Calculated properties

When Na2Al2Si2Te2Se5S (P-1) is calculated with r²SCAN+rVV10, the shear elastic modulus is 9 GPa and the Young's modulus is 25 GPa.